Computed values

Crystal; Space group; Case; Functional; Remark; Result
NiAs-type zirconium monotelluride(11-20) surface; P63/mmc, #194; 7.5 Å thin film; PBEsol; -; WF 3.9 eV
γ-MoNi3(100) surface; -; 6.4 Å thin film; r2SCAN; doubtful: it includes the strain energy of another functional's geometry; γ_surf 2.5 J/m²